First-principles data

Within RPBE, hydrogen at the [1-10] tilt Σ11 (332) symmetric coincidence-site-lattice grain boundary in FCC Cu (one solute per 1.20 nm² of boundary area) (remark: the same calculation in r2SCAN missed its lab check) is found to have a solute trapping energy at the most stable trap site relative to an interstitial site in bulk Cu, negative if trapped of -0.13 eV. B at the coincidence interface of Cu(111) with Ti-terminated TiN(111) (most stable interstitial site, one solute atom per 0.66 nm², matched at 4:3 surface cells, rotated by 30°, TiN strained by -2.4% and -2.4%) was studied in DFT (r2SCAN) (remark: not checked against measurements; an idealized interface, with no sites tried inside the TiN), where its solute segregation energy, referenced to an interstitial site in bulk Cu (negative values favour segregation) equals -1.38 eV. Within RPBE+D4, O at the coincidence interface of Cu(111) with two sheets of 2H-MoS2 (one solute atom per 1.04 nm², matched at 19:12 surface cells, rotated by 6.6°, MoS2 strained by -0.2% and -0.2%) (remark: not checked against measurements; an idealized interface, with no sites tried inside the MoS2) is found to have a solute trapping energy at the most stable trap site relative to an interstitial site in bulk Cu, negative if trapped of -1.02 eV. boron at the coincidence-lattice interface of copper (111) with the oxygen-terminated (0001) face of α-quartz SiO₂ (interfacial solute density of one atom per 0.66 nm², 4:1 surface cells in coincidence at 0°, SiO₂ side strained by 2.8% and 2.8%) was studied in RPBE (remark: not checked against measurements; an idealized interface, with no sites tried inside the SiO2), where its solute trapping energy at the most stable trap site relative to an interstitial site in bulk Cu, negative if trapped equals -2.94 eV.